DFT results

crystal  symmetry  case  theory  remark  result
monoclinic ZrO2 of space group P21/c doped with La (6.25% of cation sites) and Gd (6.25% of cation sites), compensated by vacancies on 3.12% of O sites  -  0 GPa, Zr28La2Gd2O62 quasirandom supercell, single configuration  r²SCAN+rVV10  not checked against measurements  ⟨ε_∞⟩ 4.78
a 5-layer stack of WS2 in AbA BcB AbA BcB CaC stacking  -  sites lettered from the bottom, anions in capitals  r²SCAN+rVV10  -  lattice const. (fixed to the 1L value) 3.173 Å; Δφ (electrostatic potential in vacuum, above minus below) -108.2 mV; vertical electric polarisation P_2D (upwards taken as positive) -0.958 pC/m
gaseous SF⁺  -  triplet, cation of: sulfur monofluoride  ωB97X-D3(BJ)  -  S–F interatomic distance 1.506 Å
bixbyite indium(III) oxide  Ia-3, No. 206  Fe_In defect, charge +2, spin 3/2, on the In site with 6 O at a mean 2.18 Å, about S6 symmetry, nucleus: O with 4 In at 2.11 to 2.25 Å, 4.02 Å from the atom with the most spin, mean of 6 alike  r²SCAN on HSE06 geometries  -  electric quadrupole interaction constant eQV_zz/h of O-17 1.74 MHz; Voronoi spin population of the atom 0.003 electrons
amorphous In-Ga-Zn oxide (In:Ga:Zn = 1:1:4)  -  Zn atom (bonded to 4 O; 2.95 Å from the defect) at an O vacancy holding one H (charge +1; as H on metal; the missing O was bonded to 1 In, 1 Ga and 1 Zn; nearest metals In at 1.8 Å, Zn at 2.5 Å, Ga at 2.6 Å, In at 3.2 Å and Zn at 3.4 Å)  LAK on r²SCAN geometries  such values missed their lab check; a learned potential made the glass  ⁶⁷Zn quadrupolar coupling constant C_Q 26.6 MHz
silicon (111) surface with one CH3 bonded to every outermost atom  -  surface Si atom (bonded to 3 Si, and to O of the adsorbate; 2.0 Å below the adsorbate-free surface's top heavy atom) beside reacted CO2 (turned into C2H3O2 (with CH3 from the slab, on Si)), surface concentration Γ = 0.87 nm⁻²  r²SCAN+rVV10  other products may be lower  d_min(Si–Si) 2.34 Å; maximum Si–Si bond length 2.37 Å; interatomic distance of the Si-O bond (substrate to adsorbate) 1.73 Å
amorphous In-Ga-Zn-O (In:Ga:Zn = 5:1:6)  -  In atom (bonded to 5 O and 1 H; to 5 O without the defect; 2.36 Å from the defect) at an O vacancy holding two H (charge 0; as two H on metals; the missing O was bonded to 3 In; nearest metals In at 2.0 Å, In at 2.4 Å, In at 2.5 Å, In at 2.6 Å and In at 3.1 Å)  LAK on r²SCAN geometries  such values missed their lab check, which had only other elements; a learned potential made the glass; includes a lasting rearrangement of the glass  indium-115 quadrupolar coupling C_Q -259 MHz
wurtzite gallium(III) nitride  P63mc, No. 186  Co_i defect, charge +1, spin 1, about C3v symmetry, nucleus: Co with 6 N at 2.13 to 2.41 Å and 6 Ga at 2.26 to 2.56 Å, part of the defect and with the most spin  HSE06 hybrid DFT  transition-metal guests' couplings missed their lab check; the orbital term is left out, and may be large  ⁵⁹Co isotropic hyperfine parameter a -151 MHz; axial part (A_∥ − A_iso)/2 of the ⁵⁹Co hyperfine coupling -14.7 MHz